Simulation summary

VNiNaO4 in No. 148 was studied in r2SCAN+U, where its formation energy equals -2.1 eV per atom.

Al2Rh3Ti in No. 71 was studied in r2SCAN meta-GGA, where its formation energy equals -1.1 eV per atom.

Within r2SCAN meta-GGA, Sc2BeB2C in P-6m2 is found to have a formation energy of -0.7 eV per atom.

TiAl3-type Ga3Nb was studied in r2SCAN+rVV10, where its formation energy equals -0.4 eV per atom.

Ca3PbTi4O12 in R-3 was studied in r2SCAN meta-GGA, where its formation energy equals -3.2 eV per atom.

SnLa2O in No. 14 was studied in r2SCAN meta-GGA, where its formation energy equals -2.0 eV per atom.

Within HSE06 hybrid DFT, KBa23Co7O40N in No. 5 is found to have a formation energy of -2.1 eV per atom.

Fe12NaSb6 in No. 162 was studied in r2SCAN meta-GGA, where its formation energy equals 0.0 eV per atom.

SnLa3O2 in No. 139 was studied in r2SCAN+rVV10, where its formation energy equals -2.4 eV per atom.

HgPdMn in No. 11 was studied in r2SCAN meta-GGA, where its formation energy equals -0.2 eV per atom.

AgY15Ba32O48F16 in No. 8 was studied in r2SCAN meta-GGA, where its formation energy equals -3.4 eV per atom.

Within r2SCAN meta-GGA, Pt2Ru3 in No. 129 is found to have a formation energy of 0.0 eV per atom.